Compound  Case  Theory  Remark  Result
gaseous Mo(CH3N(CH3)NH)(N(CH3)2)3  -  ωB97M-V//ωB97X-D3(BJ)  -  spin multiplicity of the ground state 1
gaseous Ru(SiHCl2)Cl3  -  ωB97M-V//ωB97X-D3(BJ)  -  spin multiplicity of the ground state 3
gaseous Cu(dmap)I  dmap: 1-dimethylamino-2-propoxide  ωB97M-V//ωB97X-D3(BJ)  -  spin multiplicity of the ground state 2
gaseous V(CH3CH(CH3)O)Cl3  -  ωB97M-V//ωB97X-D3(BJ)  -  spin multiplicity of the ground state 2
gaseous Pt(OH)F5  -  ωB97M-V//ωB97X-D3(BJ)  -  spin multiplicity of the ground state 3
gaseous Rh(iPr-amd)(C2H4)⁻  anion of: (N,N'-diisopropylacetamidinato)(ethylene)rhodium  ωB97M-V//ωB97X-D3(BJ)  -  ground-state spin multiplicity (2S + 1) 2
gaseous MoH3Cl  -  ωB97M-V//ωB97X-D3(BJ)  -  spin multiplicity of the ground state 3
gaseous Fe(CO)3(py)⁺  cation of: tricarbonyl(pyridine)iron  ωB97M-V//ωB97X-D3(BJ)  a ground state's spin is unsure  ground-state spin multiplicity (2S + 1) 4
gaseous Mo(CH3S)Cl3  -  ωB97M-V//ωB97X-D3(BJ)  -  spin multiplicity of the ground state 3